DFT results

amorphous In-Ga-Zn oxide (In:Ga:Zn = 3:2:1), In atom (bonded to 5 O; 2.60 Å from the defect) at interstitial H (charge -1; as H on metal; nearest metals Zn at 1.7 Å, In at 1.8 Å, In at 2.6 Å, In at 3.3 Å and Ga at 3.7 Å) by DFT (r2SCAN) (remark: not checked against measurements; a learned potential made the glass; usually not the lowest form at this charge; without the cell's charged background, about 0.2 eV higher per unit of positive charge; with the core hole its sign may differ) => ΔEB(In 1s, initial state) with respect to the pristine-film In average -0.23 eV, initial-state ΔBE(In 1s) vs. the same atom without the defect -0.40 eV
amorphous indium gallium oxide with an atomic In:Ga ratio of 2:1, In atom (bonded to 6 O and 1 H; to 6 O without the defect; 1.94 Å from the defect) at interstitial H (charge -1; as H on metal; nearest metals In at 1.9 Å, In at 1.9 Å, Ga at 2.6 Å, In at 3.2 Å and Ga at 3.3 Å) by DFT (r2SCAN) (remark: not checked against measurements; a learned potential made the glass; usually not the lowest form at this charge; includes a lasting rearrangement of the glass; without the cell's charged background, about 0.2 eV higher per unit of positive charge; with the core hole its sign may differ) => ΔEB(In 1s, initial state) with respect to the pristine-film In average 0.01 eV, initial-state ΔBE(In 1s) vs. the same atom without the defect 0.14 eV
amorphous indium zinc oxide with an atomic In:Zn ratio of 5:1, In atom (bonded to 6 O; to 5 O without the defect; 3.12 Å from the defect) at interstitial H (charge -1; as a hydroxyl; nearest metals Zn at 2.4 Å, Zn at 2.4 Å, Zn at 2.5 Å, In at 2.5 Å and In at 3.1 Å) by DFT (r2SCAN) (remark: not checked against measurements; a learned potential made the glass; metals trap two of the electrons, and in HSE06 such forms are almost never as stable as charge +1; includes a lasting rearrangement of the glass; without the cell's charged background, about 0.2 eV higher per unit of positive charge; with the core hole its sign may differ) => ΔEB(In 1s, initial state) with respect to the pristine-film In average -0.03 eV, initial-state ΔBE(In 1s) vs. the same atom without the defect -0.39 eV
amorphous phase of In-Ga-Zn-O with 3:1:1 cation stoichiometry, In atom (bonded to 6 O; 2.23 Å from the defect) at an O vacancy (charge +2; the missing O was bonded to 4 In; nearest metals In at 2.2 Å, In at 2.6 Å, In at 2.7 Å, In at 3.1 Å and In at 3.6 Å) by DFT (r2SCAN) (remark: not checked against measurements; a learned potential made the glass; without the cell's charged background, about 0.2 eV higher per unit of positive charge; with the core hole its sign may differ) => ΔEB(In 1s, initial state) with respect to the pristine-film In average 0.23 eV, initial-state ΔBE(In 1s) vs. the same atom without the defect 0.19 eV